First-principles data

At the DFT-LDA level, P42/nmc-phase HfO2 (tetragonal) (epitaxially strained to the (101) plane of the polar phase at 0% biaxial strain, in its own lowest-energy orientation) (remark: not checked against measurements) shows a shortest pseudocubic lattice parameter of 4.977 angstrom, a second-longest pseudocubic lattice parameter of 5.013 angstrom and a length of the longest pseudocubic cell edge of 5.113 angstrom.
According to r2SCAN meta-GGA, a Ga atom (with a share of the trapped electrons; neighbours O at 1.94, 1.97 and 1.98 Å; nearest metal Zn at 2.46 Å; 1.47 Å from the defect) at an O vacancy (charge 0; the missing O was bonded to 1 In, 1 Ga and 2 Zn; nearest metals Ga at 1.5 Å, Zn at 1.5 Å, Zn at 2.3 Å, In at 2.7 Å and Ga at 3.4 Å) in amorphous In-Ga-Zn oxide (In:Ga:Zn = 1:3:2) (remark: a learned potential made the glass) has an additional s electron count in the atom's sphere compared with its defect-free value of 0.14.
At the HSE06 on r2SCAN+rVV10 geometries level, In,Ta co-doped antipolar orthorhombic Pbca ZrO2 with 3.12% In and 3.12% Ta on the cation sites (0 GPa, Zr30InTaO64 quasirandom supercell, single configuration) (remark: not checked against measurements) shows a calculated VBM–CBM gap (counting any defect levels) of 5.25 eV.
At the CCSD(T)//PBE0-D3(BJ) level, the gas-phase reaction CH2CO → CH2 + CO (remark: not checked against measurements) shows a reaction enthalpy at 298 K of 319.5 kJ mol⁻¹.